First-principles data

| compound | space group | case | theory | remark | result |
|---|---|---|---|---|---|
| amorphous HfO2 with 6.7 OH per nm² | - | HfCl4 adsorbed on a full inhibitor layer of HCOOH (bound by HCOOH + OH* → CHO2* + H2O; 6.7 per nm²), less one molecule per cell,, 1.19 nm² cell, gas at 10 Pa | transition-state theory on ωB97M-V//r²SCAN+rVV10 | not checked against measurements; one patch of a glass that a learned potential made; with estimated vibrations | log10 of the equilibrium fractional coverage of the molecular (non-dissociated) precursor state at 250 °C, ignoring its reactions -1.0 |
| Ti2AlN | P6_3/mmc, No. 194 | tungsten diffusion by exchange with a vacancy, on Al's site, paired with a vacancy of Al | r²SCAN | - | Bader charge of W in the lowest-energy configuration -2.20 e; m_W, lowest-energy state 0.01 μB; relaxation volume Ω_rel of the lowest-energy state -0.6 Å³; minimum W-Ti distance in the ground state 2.80 Å; minimum W-Al distance in the ground state 2.92 Å |
| clean NiAl(110) | - | F atom (bonded to W, and to Al of the surface; F-W 2.18 Å, F-surface Al 1.80 Å; one of 2 alike) of intact adsorbed WF6, coverage 1.08 per nm² | RPBE ΔSCF on r²SCAN+rVV10 geometries | its lab check passed, but had no case like this; partly dissociated, with a bond stretched by over 18%; may be in another magnetic state; at best metastable, as a reacted form is lower | F 1s core-level binding energy (CLBE, Fermi-level reference, aligned to one measured peak) 684.83 eV |
| H3O⁺-mediated Si–C bond hydrolysis in Si(OH)F2–CH3 (low-k SiCOH cluster model) in aqueous solution | - | 3 further explicit waters, etchant at 1 mol/L, associative path | ωB97M-V/SMD//B3LYP-D4 | this method missed its lab check; probably too high, as the hydronium must stay beside the bond | G_rel of the reactant complex (RC) at 25 °C, with the infinitely separated reactants set to zero 32.4 kJ mol⁻¹; Gibbs free energy change for forming the intermediate adduct from the separated reactants at 25 °C 67.5 kJ mol⁻¹; ΔG‡ of TS2 for Si–C cleavage with 3 H transfers at 25 °C, measured from the separated reactants 191.4 kJ mol⁻¹; G(product complex) − G(separated reactants) at 25 °C -38.4 kJ mol⁻¹ |
| gas-phase dissociation MoCl3(PMe3)2⁻ → MoCl3(PMe3)⁻ + PMe3 | - | - | ωB97M-V//ωB97X-D3(BJ) | not checked against measurements | energy of dissociation at 0 K 1.00 eV |
| γ-MoNi3 | - | (100) top surface, current in that plane and perpendicular to [001], single crystal with fully diffuse surfaces, with the a axis shorter than b | r²SCAN + a Boltzmann size-effect model | not checked against measurements; its bulk resistivity comes from a calculation that missed its lab check | 295 K resistivity of a 5 nm-thick film 12.9 μΩ cm; 295 K resistivity of a 10 nm-thick film 11.5 μΩ cm; 295 K resistivity of a 20 nm-thick film 10.7 μΩ cm |
| an isolated pair of neutral Be and Pd atoms | - | lowest electronic state found, positive if the Pd end is positive | scalar-relativistic r²SCAN | - | μ(R = 0.125 Å) -0.01 D; μ(R = 0.15 Å) -0.03 D; μ(R = 0.2 Å) 0.03 D; μ(R = 0.25 Å) -1.86 D; μ(R = 0.3 Å) -1.91 D; μ(R = 0.35 Å) -2.14 D |
| C⁻ production from gas-phase CH by electron attachment with H atom loss | - | - | CCSD(T)//ωB97X-D3(BJ) | not checked against measurements | thermochemical reaction threshold ΔE(0 K) 2.18 eV |
| electron-impact ion-pair formation from gas-phase NbFCl2 giving NbCl2⁺ and F⁻ | - | - | B2GP-PLYP-D3(BJ)//ωB97X-D3(BJ) | not checked against measurements | thermochemical reaction threshold ΔE(0 K) 10.49 eV |
| bare TiN(100) vs. a-SiO2, σ(OH) = 4.1 nm⁻² | - | initial uptake of MoOCl4 after the inhibitor bis(dimethylamino)dimethylsilane (100 Pa; a layer with a one-molecule gap in each cell wherever it stays), precursor at 10 Pa | transition-state theory on optB88-vdW//r²SCAN+rVV10 (no better than guessing on published processes) | r2SCAN+rVV10 missed its lab check on sticking probabilities; first steps on ideal surfaces, not a film's selectivity; one patch of a glass that a learned potential made; the slab has a lower form; this approach missed its lab check on selectivity | log10 of the uptake rate on TiN(100) over that on SiO2 at 250 °C 4.8 |
| substitutional Sn on the Al site at the 180° domain wall lying in the (10-10) plane of wurtzite AlN | - | the zigzag inversion boundary IDB*, charge +1, one defect per 93 Å² of wall | HSE06 on r²SCAN+rVV10 geometries | not checked against measurements; uncorrected for its images' field, which can attract the wall | binding energy of the defect to the domain wall, positive for attraction 0.014 eV; unsigned energy difference of the defect between the two domains 0.000 eV |
| AlN, layered hexagonal, buckling suppressed by constraint, Gd dopant on 33.3% of cation sites | - | clamped to the wurtzite phase's (0001) plane at 0% biaxial strain, one quasi-random Al32Gd16N48 cell | r²SCAN+rVV10 | - | mean q_B(Al) 2.48 e; mean q_B(Gd) 1.85 e; mean q_B(N) -2.27 e |
| NH2- and NH-covered beta-phase Si3N4(0001) (6.0 and 6.0 per nm², respectively) | - | C atom (in C8H8O2Ru; bonded to H, 2 C and Ru; C-C 1.43 to 1.51 Å, C-Ru 2.23 Å; one of 2 alike) of the adsorbed product of the step Ru(chd)(CO)3 → Ru(chd)(CO)2* + CO (chd = 1,3-cyclohexadiene), coverage 0.67 per nm² | r²SCAN on r²SCAN+rVV10 geometries | the product may have lower forms | ground-state Bader charge of C -0.16 e; Bader charge on C in the core-hole state, including the charge of the hole -1.17 e; adsorbate's uptake of Bader electrons in response to core ionisation (overstates the charge transfer) 0.12 |
| monoclinic (P21/c) HfO2 with Sr on 6.25% of the cation sites and compensating vacancies on 3.12% of the O sites, with the dopants filling adjacent cation planes in turn, normal to the polar phase's b axis | - | stress-free, Hf30Sr2O62 cell | DFT-LDA | not checked against measurements | orientationally averaged ε_∞ 4.86 |
| amorphous form of Ga2O3 | - | Ga atom (neighbours O at 1.88, 1.88, 1.89, 1.94 and 2.20 Å; nearest metal Ga at 3.05 Å; 3.13 Å from the defect) at interstitial H (charge +1; as a hydroxyl; nearest metals Ga at 2.3 Å, Ga at 2.4 Å, Ga at 2.5 Å, Ga at 2.7 Å and Ga at 3.1 Å) | LAK on r²SCAN geometries | such values missed their lab check; a learned potential made the glass | ⁷¹Ga NMR quadrupolar coupling parameter C_Q -20.9 MHz; EFG asymmetry parameter η 0.75 |
| F-covered bixbyite In2O3(111) with 3.4 F atoms per nm² | - | reaction InI* + F* + SiI4(g) → InI2* + SiFI3(g) at a top In atom (originally bonded to 3 O and 3 F), 1.78 nm² cell | RPBE//r²SCAN+rVV10 | not checked against measurements; a state may be metastable | ligand-uptake reaction energy -0.56 eV |
| HfO2-covered GaAs(110) | - | Ga atom (bonded to 4 As at 2.44 to 2.46 Å; 7.1 Å into the GaAs from the interface) in a stack | HSE06 ΔSCF | atoms' shifts narrowly missed their lab check; one small model of the interface | gallium 2p binding energy minus its average over the interior of the GaAs 0.01 eV |
| gaseous [TaCl5]2 | - | name: tantalum pentachloride dimer | binary-encounter-Bethe (BEB) theory on Hartree-Fock orbitals with an ωB97M-V threshold | not checked against measurements; Hartree-Fock's electronic state may differ from DFT's | σ_ion (total, electron impact, 100 eV) 34.7 Å²; σ_ion (total, electron impact, 200 eV) 27.3 Å²; σ_ion (total, electron impact, 500 eV) 15.8 Å²; σ_ion (total, electron impact, 1000 eV) 9.55 Å² |
| amorphous form of InGaZnO4 | - | Ga atom (neighbours O at 1.88, 1.92, 2.00 and 2.14 Å; H at 1.60 Å; nearest metal Ga at 3.06 Å; 1.6 Å from the defect) at interstitial H (charge -1; as H on metal; nearest metals Ga at 1.6 Å, Ga at 2.6 Å, In at 2.7 Å, Zn at 2.9 Å and Ga at 3.0 Å) | r²SCAN | such values missed their lab check; a learned potential made the glass; usually not the lowest form at this charge | ⁷¹Ga NMR quadrupolar coupling parameter C_Q -28.2 MHz; EFG asymmetry parameter η 0.24 |
| Cl on O's site in amorphous In-Ga-Zn oxide (In:Ga:Zn = 4:2:3) | - | at an O site originally bonded to Ga at 1.82 Å, Zn at 1.97 Å, Zn at 2.02 Å, In at 2.26 Å, Fermi level at the conduction band minimum, against ½Cl2 and ½O2 | HISS | a learned potential made the glass; not checked against measurements; one site in one model; includes a lasting rearrangement of the glass | formation energy of the defect in the +1 charge state 2.36 eV; formation energy of the defect in the -1 charge state 3.51 eV |
| oxidation of the Si–H bond in Si(OH)2F-H by peracetic acid in aqueous solution | - | 3 further explicit waters, etchant at 1 mol/L, multistep oxidation | ωB97M-V/SMD//B3LYP-D4 | this method missed its lab check; probably too high, as this functional overestimates saddles with a long O-O bond | gas-phase ΔE_el part of the activation Gibbs energy at 25 °C 36.8 kJ mol⁻¹; continuum solvation term of the activation Gibbs energy ΔG‡ at 25 °C -6.2 kJ mol⁻¹; ΔZPVE term in ΔG‡ (25 °C) 7.8 kJ mol⁻¹; ΔH_therm contribution to ΔG‡(25 °C) -5.0 kJ mol⁻¹; entropic contribution (−TΔS‡) to the Gibbs free energy of activation at 25 °C 61.4 kJ mol⁻¹ |
| gaseous V(O)H⁻ | - | quartet, anion of: hydridooxovanadium | ωB97X-D3(BJ) | - | r(V-O) 1.621 Å; r(V-H) 1.810 Å; H–V–O valence angle 128 degrees |
| aqueous [Pt(NH2OH)(H2O)3]²⁺ | - | square planar, singlet, ligand bound by 1 amine N, protonated at O on N; ligand, in any protonation state: hydroxylamine | B3LYP-D4/C-PCM with no outer waters | - | harmonic frequency of the highest-energy normal mode 3767 1/cm |
| P-doped silica glass (PSG, atomic P/Si = 1/8, Si32P4O74 supercell) | - | reaction P-O + HF → P-F + H-O of one molecule with one P-O bond, at one 1.55 Å bond picked as typical, with the attacked P bonded to 4 O, and the leaving O to 1 P and 1 Si at an angle of 147° to the bond | PBE0-D3(BJ) on r²SCAN+rVV10 geometries | the glass is a bond-switching model | computed band gap at Γ of the host cell before the molecule is added 7.79 eV; computed band gap E_g of the simulation cell (Γ point, pre-reactive complex) 7.98 eV; computed cell bandgap at the Γ point after the reaction 8.04 eV |